Computed values

| Formula | Symmetry | Case | Functional | Remark | Formation energy [eV] |
|---|---|---|---|---|---|
| monoclinic Zn3Al2Sn3N8 | Pm, No. 6 | neutral Zn_i, 32-atom supercell, referenced to the pure elements | PET-OMAD-S (machine-learned potential) | - | 0.28 |
| cubic MgPt6Pd | Fm-3m, No. 225 | neutral H_i, 32-atom supercell, referenced to the pure elements | rev-vdW-DF2 | doubtful: it includes the strain energy of another functional's geometry | 0.65 |